Calculated properties

Task: estimate the HSEsol result for a two-dimensional structure of SbVSe₄ (uniaxial strain ε_yy = +0.8%, y in-plane and ⊥ shortest lattice vector) (remark: doubtful: this k-mesh is coarse for a metal).
Answer: work function 5.8 eV

Task: estimate the DFT-PBE result for a sheet of TiSnS4 (-1.5% uniaxial strain along a shortest lattice vector).
Answer: work function 6.3 eV

Q: What does vdW-DF-cx give for a two-dimensional structure of GeZrBi₂Br₂?
A: The work function is 4.4 eV.

Task: estimate the DFT-PBEsol result for a two-dimensional structure of HfZrTaS₆ (biaxial in-plane strain ε = +0.75%).
Answer: work function 5.3 eV

Task: estimate the MS2 result for a two-dimensional structure of TiSSe (remark: doubtful).
Answer: work function 5.5 eV

Q: What does PBE+D3(BJ) give for a two-dimensional structure of gallium monoarsenide (remark: doubtful)?
A: The work function is 5.1 eV.

Q: What does DFT-PBE give for a sheet of TiSeTe (on the lattice of HfSeTe) (remark: doubtful)?
A: The work function is 5.0 eV.

Task: estimate the DFT-PBE result for a two-dimensional structure of V₂MoReS₈ (+4.5% in-plane uniaxial strain perpendicular to the shortest lattice vector, other dimensions fixed).
Answer: work function 5.8 eV

Task: estimate the SCAN result for a sheet of HfTiSe2Te2 (+2.4% uniaxial strain in its plane, at right angles to a shortest lattice vector).
Answer: work function 5.1 eV

Q: What does DFT-PBEsol give for a sheet of PdTaNbTe6?
A: The work function is 4.8 eV.

Task: estimate the PW91 result for a sheet of Hf2VSe6.
Answer: work function 5.6 eV

Q: What does DFT (LDA) give for a two-dimensional structure of GeSc₂Te₄ (remark: doubtful)?
A: The work function is 5.2 eV.

Task: estimate the DFT (r2SCAN) result for a two-dimensional structure of HfNbS₄ (biaxial in-plane strain ε = +1%).
Answer: work function 5.4 eV

Task: estimate the r2SCAN+rVV10 result for a two-dimensional structure of TaWSe₂S₂ (remark: doubtful).
Answer: work function 5.7 eV

Q: What does DFT-PBEsol give for a two-dimensional structure of NbMoTe₄?
A: The work function is 4.9 eV.

Q: What does rVV10 give for a two-dimensional structure of Fe₂AsI (uniaxial strain ε_yy = +1%, y in-plane and ⊥ shortest lattice vector) (remark: doubtful)?
A: The work function is 5.3 eV.

Task: estimate the DFT-PBEsol result for a sheet of HfSeTe.
Answer: work function 4.8 eV

Q: What does DFT-PBEsol give for a sheet of NbW2S3Se3?
A: The work function is 5.5 eV.

Q: What does DFT-PBE give for a two-dimensional structure of ordered GeS₁.₂₅Te₀.₅Se₀.₂₅ (remark: doubtful)?
A: The work function is 5.1 eV.

Task: estimate the DFT-PBE result for a two-dimensional structure of SnMoS₄.
Answer: work function 6.0 eV

Q: What does rev-vdW-DF2 give for a sheet of WAsBr (+0.5% biaxial strain in its plane)?
A: The work function is 4.5 eV.

Q: What does DFT-PBEsol give for a two-dimensional structure of HfSnS₂Te₂ (+3% in-plane uniaxial strain perpendicular to the shortest lattice vector, other dimensions fixed) (remark: doubtful)?
A: The work function is 5.5 eV.

Q: What does DFT-PBE give for a two-dimensional structure of NiZnPCl (remark: doubtful)?
A: The work function is 4.7 eV.

Q: What does PBE+rVV10L give for a two-dimensional structure of iron thiogallate (remark: not the ground state)?
A: The work function is 4.3 eV.